Computed values

VPt7 [I4/mmm], (100) surface, 3.9 Å film / PBEsol+SOC (remark: doubtful: it includes the strain energy of another functional's geometry) / surface energy 2.32 J/m²